With hybrid DFT (HSE06), we obtain for aluminum substituting for indium together with added hydrogen near the amorphous HfO2/amorphous In2O3 interface (3.0 Å into the amorphous In2O3 from interface 1) (remark: one site in one model; a metastable level; the glass itself may hold the carrier; this method missed its lab check) an E(+2/+1) − EV, with EV of amorphous In2O3 of 0.81 eV.